First-principles data

bare α-quartz SiO2(0001), closed by siloxane bridges, band of the umbrella of CH3 bonded to Si (3 modes per cell) at the reacting site after the step SiMe3(NMe2) → SiMe3* + NMe2*, 1.4 nm² cell
functional: PBEsol
remark: not checked against measurements; the product may have lower forms; rough, from few k-points
infrared intensity (per cell, summed over both in-plane directions): 100 km/mol

β-Si3N4(0001) functionalized with NH2 at 6.0/nm² and NH at 6.0/nm², band of the twist of NH2 bonded to Hf and Si (mixed with the rock of NH2 bonded to Hf and Si; the lower in wavenumber of 2 such; one mode per cell) at the reacting site after the step N-H* + N-HfCl3* → (N)2HfCl2* + HCl (earlier: HfCl4 binds at N-H and loses Cl as HCl), 1.5 nm² per periodic cell
functional: PBEsol
remark: not checked against measurements; another conformer than in r2SCAN+rVV10; the product may have lower forms
infrared intensity (per cell, field normal to the surface): 27 km/mol

hydroxylated m-HfO2(-111) (2.3 terminal OH and 2.3 μ-OH per nm²), band of the antisymmetric Mo-F stretch of F bonded to Mo (one mode per cell) at the reacting site after the step O-H* + MoF6 → O-MoF5* + HF, 1.3 nm² per periodic cell
functional: r²SCAN+rVV10
remark: not checked against measurements; other bonds also changed, which the equation doesn't show; the product may have lower forms
infrared intensity (per cell, field normal to the surface): 2.9 km/mol

clean Si(001)-2×1, band of the wag of GeH2 bonded to two Ge (one mode per cell) at the reacting site after the step Ge2H6(g) → Ge2H5* + H* (at neighbouring atoms of two dimers in one row (bare Si and bare Ge)), 2.4 nm² cell
functional: PBEsol
remark: not checked against measurements; the product may have lower forms
infrared intensity (per cell, field normal to the surface): 40 km/mol

Ru(0001), with a quarter layer of O in hcp hollows (2×2), band of the bend of CH bonded to two C and Pt (mixed with the rock of CH3 bonded to Pt; the 5th highest in wavenumber of 5 such; 3 modes per cell) at the reacting site after the step Pt(MeCp)Me3 → C9H15Pt* + H* (Pt(MeCp)Me3 dissociates at a C-H bond of the ring's methyl), 1.0 nm² cell
functional: r²SCAN+rVV10
remark: not checked against measurements; the product may have lower forms
infrared intensity (per cell, field normal to the surface): 17 km/mol

bare W(110), band of the antisymmetric deformation of CH3 bonded to Si (2 modes per cell) at the reacting site after the step SiMe3(NMe2) → SiMe3* + NMe2*, 1.1 nm² cell
functional: PBEsol
remark: not checked against measurements; the product may have lower forms
infrared intensity (per cell, field normal to the surface): 0.3 km/mol

amorphous InGaZnO4 with 6.9 OH per nm², band of the O-H stretch of weakly hydrogen-bonded OH bonded to Ga (one mode per cell) at the reacting site before the step O-H* + HfCl4 → O-HfCl3* + HCl, 1.2 nm² cell
functional: PBEsol
remark: not checked against measurements; one small patch, and a learned potential made the glass; rough, from few k-points
infrared intensity (per cell, summed over both in-plane directions): 420 km/mol

zinc-blende ZnS(110), with one H2S for each top Zn, a third of them split into SH and H, band of the bend of SH bonded to three Zn (the lower in wavenumber of 2 such; one mode per cell) at the reacting site before the step S-H* + HfCl4 → S-HfCl3* + HCl, 1.2 nm² cell
functional: rev-vdW-DF2
remark: not checked against measurements
infrared intensity (per cell, field normal to the surface): 1.1 km/mol

bare (0001) surface of α-Al2O3, band of the rock of CH3 bonded to Si (mixed with the Si-C stretch of CH3 bonded to Si; antisymmetric Si-C stretch of CH3 bonded to Si; the 4th highest in wavenumber of 4 such; 2 modes per cell) at the reacting site after the step SiMe3Cl → SiMe3* + Cl*, 1.4 nm² per periodic cell
functional: PBEsol
remark: not checked against measurements; other bonds also changed, which the equation doesn't show; the product may have lower forms; rough, from few k-points
infrared intensity (per cell, summed over both in-plane directions): 66 km/mol